crystal	space group	theory	largest lasting moment of a d shell in the paramagnet [μB]	largest instantaneous moment of a d shell [μB]	mass enhancement of the quasiparticles
rhombohedral V3Mn4Si	R-3m, #166	PBEsol+DMFT	0.328	1.899	1.376